First-principles data

rev-vdW-DF2 gives the band of the symmetric O-C stretch of CH bonded to two O (mixed with the bend of CH bonded to two O; one mode per cell) at the reacting site after the step O-HfCl3* + HCOOH → O-HfCl2(O2CH)* + HCl (earlier: HfCl4 binds at O-H and loses Cl as HCl) on α-cristobalite SiO2(101) with 4.9 single silanols per nm² (1.6 nm² cell) (remark: the product may have lower forms) a mean bond distance of the stretching bonds of 1.280 angstrom.